DFT results

cubic AlBeCo2 (Fm-3m)
functional: WC
remark: doubtful
density of states within about 0.4 eV of the Fermi level: 0.549 states/eV per atom

1T-PtSe2 (P-3m1), neutral Se interstitial, under +2.4% of biaxial strain in the (0001) plane, 27-atom cell, Se-rich
functional: optB88-vdW
remark: doubtful: it includes the strain energy of another functional's geometry
formation energy: 3.1 eV

SiS2 (P42/nmc), sheet, 4 layers
functional: HSE06@PBE
electron affinity: 3.6 eV

tetragonal BaF4Pd (I4/mcm), neutral H interstitial defect (H_i), 24-atom host supercell
functional: HSE06@PBE
remark: doubtful
calculated widest gap near the Fermi level: 2.507 eV

monoclinic NbSi6W2 (C2/m), neutral Si vacancy (V_Si) (next to 5 Si and 5 W), 27-atom host supercell
functional: DFT (PBE)
mean outward shift of the defect site's first shell of neighbours: -0.022 Å
largest shift of a host atom: 0.123 Å

L11 CuPt (R-3m)
functional: DFT (PBE)
density of states within about 0.2 eV of the Fermi level: 0.437 states/eV per atom
mean Fermi velocity: 7.243 10⁵ m/s

BiSi3 (Im-3m)
functional: revPBE
density of states within about 0.4 eV of the Fermi level: 0.489 states/eV per atom

tetragonal CSi3 (P-4m2), neutral Si vacancy (V_Si) (next to 2 C), 32-atom host supercell
functional: r2SCAN meta-GGA
largest shift of a host atom: 0.498 Å

trigonal Cd2SeTe (P3m1), (11-20) surface, t_film = 4.5 Å
functional: r2SCAN meta-GGA
ionization potential: 6.0 eV

monoclinic AlAs3GaIn2Sb (Pm), neutral Sb vacancy (V_Sb), 32-atom host supercell
functional: r2SCAN meta-GGA
mean outward shift of the defect site's first shell of neighbours: -0.214 Å
largest shift of a host atom: 0.644 Å

WMo (Cmmm), (010) surface, 6.7 Å film
functional: DFT (PBE)
remark: doubtful
density of states within about 0.2 eV of the Fermi level: 1.082 states/eV per atom

orthorhombic S8VW3 (Pmm2), neutral S vacancy (Vac_S) (site 4 of 4), 24-atom host supercell
functional: rev-vdW-DF2
remark: doubtful
density of states within about 0.4 eV of the Fermi level: 0.272 states/eV per atom

orthorhombic MoTe4W (Pmma), 2D form, 1 ML
functional: HSE06@PBE
ionization potential: 4.9 eV

trigonal AuPdSn2 (P-3m1), (11-20) surface, t_film = 8.3 Å
functional: PET-MAD-S 1.6 (machine-learned potential)
surface energy: 0.9 J/m2

monoclinic CSi7 (Cm), (010) surface, t_film = 9.1 Å
functional: PET-OMat-S (machine-learned potential)
surface energy: 1.2 J/m2

SnS (Pnma)
functional: SCAN
remark: doubtful: it relaxed to a cell whose proportions differ from the given one's by over 8%
formation energy: -0.5 eV/atom
experimental value: formation enthalpy -101 kJ/mol (orthorhombic)

monoclinic AlGa2InO6 (Cm), neutral Ga vacancy (V_Ga) (site 2 of 2), 30-atom host supercell
functional: DFT (PBE)
net spin moment of the cell: 2.999 μB
largest spin moment on one atom: 0.542 μB

diarsenic triselenide (As2Se3), neutral As vacancy (V_As) (3-fold site) in a sheet, 30-atom host supercell
functional: DFT-LDA
remark: doubtful
net spin moment of the cell: 0.150 μB
largest spin moment on one atom: 0.015 μB

hexagonal tantalum disilicide, (0001) surface, t_film = 10.9 Å
functional: DFT (PBEsol)
surface energy: 2.6 J/m2

orthorhombic GeSi2Sn (Pmm2)
functional: DFT-LDA
volume: 23 Å³/atom

AlB2-type TaB2 (P6/mmm)
functional: rSCAN
calculated band gap: 0.0 eV
experimental value: band gap 0 eV (metallic, no gap)

monoclinic MoS4W (Cm), 2D form, 1 ML
functional: HSE06@PBE
electron affinity: 3.6 eV

orthorhombic C3HfNbTa (Imm2), neutral C vacancy (V_C) (site 3 of 3), supercell size: 30 atoms, reference: pure elements
functional: PET-MAD-S 1.6 (machine-learned potential)
formation energy: 1.0 eV

monoclinic Ge3Si (C2/m), (100) surface, 19.5 Å film with H-terminated surfaces
functional: DFT-LDA
remark: doubtful: it includes the strain energy of another functional's geometry
surface energy relative to the bulk and H2 molecules: 0.284 J/m²